Crystal & Space group & Functional & Remark & Formation energy from the elements [eV atom⁻¹] \\
\hline
Ca2VO3 & Immm & DFT (PBEsol) & - & -2.58 \\
WCsSO$_{6}$ & P312 & r2SCAN meta-GGA & - & -1.60 \\
BaCaPCl & R3m & DFT-LDA & doubtful: it includes the strain energy of another functional's geometry & -1.74 \\
InAgGd & P$\bar{6}$2m & r2SCAN meta-GGA & doubtful: it includes the strain energy of another functional's geometry & -0.46 \\
BaYAlO4 & Imma & DFT (PBEsol) & - & -3.02 \\
PbSnBeSe3 & P21/m & SOGGA & - & -0.47 \\
Pt$_{12}$WMg$_{3}$ & P4/mmm & DFT-LDA & doubtful: it includes the strain energy of another functional's geometry & -0.53 \\
RuLaSr$_{2}$O$_{6}$ & P$\bar{1}$ & DFT (PBEsol) & - & -2.45 \\